DFT results

According to r²SCAN+rVV10, C4H18Cl4MnN8O4 [P21/c] has a magnetic moment per atom of 0.13 μB/atom. At the r2SCAN meta-GGA level, YCuPH [#129] shows a real permittivity ε′ at 633 nm of 9.0 and an imaginary part of the dielectric constant at a wavelength of 633 nm of 17.